Computed values

When a substitutional nitrogen impurity (N_O) in amorphous InGaZnO$_{4}$ prepared by melt quenching at 3 K/ps (site: O, original coordination: 2 Ga (1.84, 1.86 Å) + 1 In (2.20 Å), Fermi level: CBM, reference states: ½N$_{2}$ and ½O$_{2}$) is calculated with HSE06 (relaxed in HSE06) (remark: a learned potential made the glass; not checked against measurements, and a related check on crystals missed; one site in one model; includes a lasting rearrangement of the glass), the formation energy in charge state +1 is 5.91 eV.
We ran r²SCAN+rVV10//rev-vdW-DF2 on CH2CHC(O)CHC adsorbed on Ru(0001) (remark: the same calculation in rev-vdW-DF2 missed its lab check) and found that its formation energy (gas-phase references: CH$_{4}$, H$_{2}$O, H$_{2}$) is 4.45 eV.
We ran rev-vdW-DF2 on adsorbed CH$_{3}$CC on Mo(111) (remark: this method missed its lab check) and found that its formation energy (reference species: CH$_{4}$(g), H$_{2}$(g)) is 1.86 eV.
When CHCHCHCH adsorbed on Si-terminated hexagonal MoSi2(10-11) is calculated with optB88-vdW//rev-vdW-DF2 (remark: the same calculation in rev-vdW-DF2 missed its lab check), the formation energy (reference species: CH$_{4}$(g), H$_{2}$(g)) is 3.84 eV.
We ran optB88-vdW//rev-vdW-DF2 on atomic C on I-precovered Rh(111) (3.0 I/nm²) (lateral cell area: 1.01 nm²) (remark: the same calculation in rev-vdW-DF2 missed its lab check on clean surfaces) and found that its formation energy (reference species: CH$_{4}$(g), H$_{2}$(g)) is 1.55 eV and its change in adsorption energy relative to the clean surface (positive = weaker binding) is 0.09 eV.
We ran DD-PBE0 on interstitial Cl in amorphous Ga-Zn oxide (Ga:Zn = 1:1) (at a site where it rests at charge -1 as a chloride ion, with Cl bonded to Zn at 2.49 Å, Zn at 2.54 Å, Zn at 2.54 Å, Zn at 2.66 Å, Fermi level at the conduction band minimum, against ½Cl2) (remark: a learned potential made the glass; not checked against measurements; one site in one model; includes a lasting rearrangement of the glass) and found that its formation energy in charge state -1 is -1.53 eV.
When adsorbed MoO$_{2}$(HCl)(NH$_{2}$)Cl on β-phase Mo$_{2}$N(001) with a mixed Mo–N termination is calculated with optB88-vdW//rev-vdW-DF2 (remark: the same calculation in rev-vdW-DF2 missed its lab check; some starts fell apart, so it may be short-lived), the energy of formation from Mo(s), HCl(g), NH$_{3}$(g), H$_{2}$O(g) and H$_{2}$(g) is -6.17 eV.
When CH adsorbed on Ni/Si-terminated NiSi(111) precovered with 7.8 Si per nm² (1.16 nm² cell) is calculated with RPBE//rev-vdW-DF2 (remark: the same calculation in rev-vdW-DF2 missed its lab check on clean surfaces; the surface itself rearranges), the formation energy (reference species: CH$_{4}$(g), H$_{2}$(g)) is 1.11 eV and the change in adsorption energy relative to the clean surface (positive = weaker binding) is -0.19 eV.